| Crystal | Space group | System | Method | Result |
|---|---|---|---|---|
| In2DyLiF6 | #160 | - | r2SCAN | E_form -3.0 eV atom⁻¹ |
| NaPdH | P213 | - | r2SCAN | average volume per atom 13 Å³/atom |
| LuYCl3 | C2/m | - | r²SCAN+rVV10 | E_form -2.2 eV atom⁻¹ |
| LiPd | R-3m | - | PBEsol | 300 K nanowire resistivity for a square cross section 8 nm on a side 7.8 uOhm cm |
| NbZr2Si | #82 | - | r2SCAN | magnetic moment 0.0 μ_B/atom |
| LaGeTaO6 | #149 | - | r2SCAN | density ρ 6.80 g/cm³; decomposition energy ΔEd (compound minus competing phases) 37 meV atom⁻¹; crystal binding energy relative to isolated atoms 6.56 eV atom⁻¹ |
| CsTaF6 (cesium hexafluorotantalate) | #148 | - | r2SCAN | high-frequency dielectric constant 2.21 |
| cubic perovskite PaRbO3 | - | NSP calculation | r²SCAN+rVV10 | calculated bandgap 3.4 eV |